DFT results

Q: What does rev-vdW-DF2//r2SCAN+rVV10 give for the reaction O-H* + AlCl3 → O-AlCl2* + HCl (first ligand exchange) on hydroxylated wurtzite ZnO(0001), with 5.6 bridging OH per nm² (1.08 nm² cell) (remark: r2SCAN+rVV10 missed its lab check on barriers; the polar slab has an unscreened field)?
A: The Ea (relative to an intermediate) is 2.11 eV, the TS energy vs. separated reactants is -1.87 eV and the reverse barrier from an intermediate is 1.57 eV.

Task: estimate the r2SCAN-D4/SMD//B3LYP-D4 result for Ti silicate Ti-O scission by HF2⁻ (Ti(OH)3-OSi(OH)3 cluster, aqueous phase) (3 additional explicit water molecules, 1 M etchant, pathway in which the metal first binds the incoming group) (remark: this method missed its lab check; includes the metal's uptake of water; the metal may hold too few waters; forms with a further bridge, which can be much lower, were left out).
Answer: Gibbs free energy at 25 °C of the 3rd intermediate (bond uncleaved, newly coordinated non-aqua ligand on the metal) minus that of the isolated reactants -38.4 kJ/mol, fourth transition-state free energy with respect to infinitely separated reactants (titanium–oxygen bond cleavage, 25 °C) -32.0 kJ/mol and ΔG(separated reactants → product complex) at 25 °C -46.9 kJ/mol

Task: estimate the r2SCAN+rVV10 result for aluminum replacing hafnium paired with a vacancy of oxygen at the 180-degree domain wall on (010) in polar orthorhombic (Pca21) HfO2 (same sign of tetragonal distortion in both domains, no polar-layer offset, defect of charge +1 at fractional coordinates (0, 0, 0) and (-0.25, -0.25, 0.25) of the paraelectric parent, 3-coordinated oxygen site, wall area 53 Å² per defect).
Answer: smallest Al bond length, most stable domain-wall configuration 1.80 Å, Bader charge of Al at its most stable site at the domain wall 2.58 e, shortest bond distance around Al in the more stable domain 1.83 Å and QTAIM (Bader) net charge of Al in its favored domain 2.58 e

Q: What does r2SCAN+rVV10 give for the band of the symmetric C-H stretch of CH3 bonded to C (mixed with the antisymmetric C-H stretch of CH3 bonded to N; one mode per cell) at the reacting site after the step O-H* + O-Hf(NEtMe)3* → (O)2Hf(NEtMe)2* + HNEtMe (earlier: Hf(NEtMe)4 binds at O-H and loses NEtMe as HNEtMe) on a-SiO2 terminated by OH at an areal density of 4.1 nm⁻² (1.5 nm² surface cell) (remark: one small patch, and a learned potential made the glass; the product may have lower forms)?
A: The ⟨d⟩ of the stretching bonds is 1.093 Å, the bond-projected interatomic force constant in Cartesian coordinates is 29.8 eV/Å² and the portion of the band attributable to the stated motion is 77 %.

Task: estimate the LDA result for perovskite-type BaSnO3 ((110) film at +2% biaxial strain, space group Ibam, pseudocubic axes a ≤ b) (remark: the same calculation in r2SCAN+rVV10 missed its lab check; the gap is narrow, which makes responses unsure; r2SCAN+rVV10 missed a lab check of how strain shifts anatase's soft mode).
Answer: soft-mode fraction of the ionic dielectric tensor component ε_ion,aa 0.26, relative contribution of the soft mode to the lattice dielectric constant along b 0.26 and relative weight of the soft mode in the phonon part of the permittivity (E ∥ c) 0.36

Task: estimate the ωB97X-D3(BJ) result for gaseous Ga(tBu)2⁻ (singlet, anion of: bis(tert-butyl)gallium).
Answer: center-to-ligand Ga-C separation 2.148 Å and ∠C–Ga–C 105 deg

Q: What does scalar-relativistic r2SCAN give for a free pair of neutral vanadium and indium atoms (lowest state found, E(AB) − E(A) − E(B)) (remark: not checked against measurements; r2SCAN's free V atom has a configuration that isn't the lowest in CCSD(T))?
A: The E_int at R = 1.6 Å is 13.21 eV, the E_int at R = 1.8 Å is 5.168 eV, the E_int at R = 2 Å is 1.306 eV, the E_int at R = 2.2 Å is -0.499 eV and the E_int at R = 2.4 Å is -1.248 eV.

Task: estimate the RPBE result for a Si dangling bond (backed by three Si) near the interface of HfO2/SiO2 on Si(001) (model 2) (0.6 Å into the Si from interface 1, the upper (001) face of Si against SiO2, total charge 0, reaction: Si• + H2 → Si-H + H) (remark: one path at one site in one model; the end is hardly a minimum; the products have a lower arrangement; the same calculation in HSE06 missed its lab check).
Answer: Ea,rev 0.02 eV and energy of the final state relative to the initial state 1.25 eV